Calculated properties

- Cs4Mg2SnSi (Amm2): BEEF-vdW transverse elastic wave velocity in the polycrystal 1.161 km s⁻¹, θD from the mean sound velocity 106.8 K
- AuCuZn2 (Pmmn), (100) face, 6.6 Å slab: r²SCAN γ_surf 0.99 J/m2